compound & space group & case & functional & remark & result \\
\hline
AgCuZnSiTe4(103) surface & I-4, no. 82 & - & DFT (r2SCAN) & - & E_surf 0.41 J/m² \\
γ-barium pentafluoroaluminate(110) surface & - & - & r2SCAN+rVV10 & - & E_surf 0.65 J/m² \\
Ag2MgSiSe4 & Pc & temperature: 600, bands: hse06, carriers: electrons, doping: 19 & strained cells' stresses (r2SCAN) & - & longitudinal elastic modulus (AMSET input) 71 GPa \\
Hf3CdN & Cmcm & - & DFT (r2SCAN) & - & atomic volume 17.5 Å3/atom \\
Ba2Cu(AsO4)2 & C2/m, no. 12 & - & r2SCAN+U & - & crystallographic density Dx 4.56 g cm⁻³; decomposition energy (negative if stable) 3 meV atom⁻¹ \\
InSnTe2 & R-3m & - & DFT (LDA) & - & B0 51 GPa \\
TlBi3O4Br2 & Amm2, no. 38 & - & DFT (r2SCAN) & - & crystallographic density Dx 8.21 g cm⁻³; decomposition energy (negative if stable) 9 meV atom⁻¹; crystal binding energy relative to isolated atoms 3.52 eV/atom \\
Sm2Pd2In(201) surface & P4/mbm, no. 127 & - & DFT (r2SCAN) & - & E_surf 1.06 J/m² \\
TiSe5 & Cmcm, no. 63 & - & HSE06 with spin-orbit coupling & - & HSE06+SOC band gap 0.02 eV; HSE06 topological band gap 0.00 eV \\
Al4TiO8 & C2/m, no. 12 & - & r2SCANh & - & theoretical bandgap energy 3.87 eV \\
YFe6Ga6 & Immm, no. 71 & - & DFT (r2SCAN) & - & B0 124 GPa \\
Nb2AlC MAX phase(10-10) surface & - & - & DFT (r2SCAN) & - & electron work function 4.08 eV \\
Sc3MgIn4 & I4/mmm, no. 139 & - & DFT (PBEsol) & the magnetic order is undecided & maximum local magnetic moment 0.25 Bohr magnetons; saturation magnetization 0.04 T; abs(P(EF)) 18 %; ferromagnetic stabilization energy relative to the lowest competing magnetic order 0.0 meV per magnetic atom \\
As3Se2 & R-3m, no. 166 & - & phonons alone in r2SCAN, at 300 K & - & electron mean free path λ at 300 K (r2SCAN, with any SOC correction) 4.3 nm; phonon-limited electrical resistivity at 300 K (r2SCAN, including any spin-orbit correction) 68.53 μΩ cm \\
Sn5Se7 & C2/m & (100) surface & DFT (r2SCAN) & - & E_surf 0.14 J/m² \\
ScHf3N4(100) surface & Pm-3m, no. 221 & - & DFT (r2SCAN) & - & E_surf 1.62 J/m² \\
Mg6Se5S & C2/m, no. 12 & - & Boltzmann equation in r2SCAN & - & ratio of maximum to minimum directional lattice thermal conductivity at 300 K from the Boltzmann transport equation with the r2SCAN functional 1.33; worst-direction phonon thermal conductivity kph at 300 K (Boltzmann transport, r2SCAN) 4.13 W/(m·K); mean fractional phonon linewidth ⟨Γ/ω⟩ at T = 300 K from r²SCAN 3.2 %; Tr(κL)/3 at 300 K from DFT (r2SCAN) and the Boltzmann transport equation 4.80 W/(m·K) \\
GdPt3 & Pm-3m & (111) surface & DFT (r2SCAN) & - & electron work function 4.26 eV \\
CuIn2AsTe2 & I-4m2 & - & DFT (r2SCAN) & without scattering by electrons & lattice thermal conductivity κa at 300 K from r2SCAN BTE calculations 9.71 W/(m·K); lattice thermal conductivity along the b axis at 300 K (BTE, r2SCAN) 9.71 W/(m·K); κL,c(300 K) from DFT (r2SCAN) + phonon BTE 6.70 W/(m·K); r2SCAN-BTE orientationally averaged lattice thermal conductivity at 300 K in the isotopically pure limit 8.80 W/(m·K); κL along the highest-κ direction at 300 K (r2SCAN, BTE) 9.71 W/(m·K) \\
NaNbS2 & P63/mmc, no. 194 & - & hybrid DFT (HSE06) & - & magnetization M 0.00 μB/atom \\
ZnGaAsS & R3m, no. 160 & - & r2SCANh & - & static k value 10.5 \\
LaRuSi & P4/nmm, no. 129 & - & DFT (r2SCAN) & - & magnetization M 0.00 μB/atom \\
TiCo4Al3 & R-3m, no. 166 & - & DFT (r2SCAN) & - & formation energy from the elements -0.55 eV/atom \\
Hf3SnO8 & P2 & - & DFT (r2SCAN) & - & lattice thermal conductivity κa at 300 K from r2SCAN BTE calculations 13.00 W/(m·K); lattice thermal conductivity along the b axis at 300 K (BTE, r2SCAN) 8.49 W/(m·K); κL,c(300 K) from DFT (r2SCAN) + phonon BTE 12.74 W/(m·K); mean free path above which phonons carry half of the heat at 300 K (Boltzmann transport, r²SCAN) 58.7 nm; r2SCAN-BTE orientationally averaged lattice thermal conductivity at 300 K in the isotopically pure limit 11.48 W/(m·K); fractional four-phonon contribution to the inverse lifetime of heat-carrying phonons at 300 K from Boltzmann transport theory at the r2SCAN level 2.9 % \\
CsCu3O2 & P-3m1, no. 164 & - & HSE06 with independent particles & - & Abbe number from the HSE06 band structure 9.6; electronic dielectric constant ε∞ (HSE06, IPA) 3.82; absorption coefficient α at λ = 193 nm from the HSE06 band structure 66.10 per μm \\
YTaN2 & Pnma, no. 62 & - & DFT (r2SCAN) & - & atomic volume 12.5 Å3/atom \\
La3RhSn & Pnma & (101) surface & DFT (r2SCAN) & - & E_surf 0.79 J/m² \\
CdVO3Cl & Pnma, no. 62 & - & DFT (r2SCAN) & - & lattice thermal conductivity κa at 300 K from r2SCAN BTE calculations 0.81 W/(m·K); lattice thermal conductivity along the b axis at 300 K (BTE, r2SCAN) 3.49 W/(m·K); κL,c(300 K) from DFT (r2SCAN) + phonon BTE 1.37 W/(m·K); mean free path above which phonons carry half of the heat at 300 K (Boltzmann transport, r²SCAN) 3.6 nm; r2SCAN-BTE orientationally averaged lattice thermal conductivity at 300 K in the isotopically pure limit 1.90 W/(m·K); fractional four-phonon contribution to the inverse lifetime of heat-carrying phonons at 300 K from Boltzmann transport theory at the r2SCAN level 18.0 % \\
BaSrCoN2 & C2/m & - & DFT (r2SCAN) & - & mean free path above which phonons carry half of the heat at 300 K (Boltzmann transport, r²SCAN) 26.9 nm; fractional four-phonon contribution to the inverse lifetime of heat-carrying phonons at 300 K from Boltzmann transport theory at the r2SCAN level 5.6 % \\
MgInAlTe4 & I-4, no. 82 & - & TASK & - & theoretical Eg^dir − Eg (TASK) 0.40 eV \\
CuGaSiSe4 & I-4, no. 82 & - & hybrid DFT (HSE06) & - & atomic volume 23.6 Å3/atom \\
Zr2ZnN & Cmcm, no. 63 & - & DFT (r2SCAN) & - & formation energy from the elements -1.15 eV/atom \\